Calculated properties

At the PET-OMat-S+D3(BJ) (machine-learned potential) level, Li2TeIBr5 in Cm (under uniaxial strain of +2% in the [100] direction) shows a strain-induced change in total energy of 1.341 meV per atom and a σ (uniaxial, tension positive) of 0.743 GPa.